Formula; Symmetry; Case; Theory; Remark; Principal ¹³C hyperfine value (smallest in size) [MHz]; Principal ¹³C hyperfine value (middle in size) [MHz]; Principal ¹³C hyperfine value (largest in size) [MHz]; Core-polarization part of the isotropic ¹³C hyperfine coupling [MHz]
4H-silicon carbide; -; Mg_Si-P_C associate, 4H polytype, charge +1, spin 1, on the quasi-cubic site of C and the quasi-cubic site of Si, about Cs symmetry, nucleus: C with 4 Si at 1.87 to 1.90 Å, 2.84 Å from the atom with the most spin, mean of 2 alike; DFT-HSE06; -; 2.68; 2.87; 15.4; -4.62
carbon (C); Fd3̄m; As_C-Cᵢ associate, charge 0, spin 1/2, about Cs symmetry, nucleus: C with 3 C at 1.33 to 1.40 Å, part of the defect and with the most spin; DFT-HSE06; its atoms moved far from the named sites; 0.98; 1.91; 238; -93.4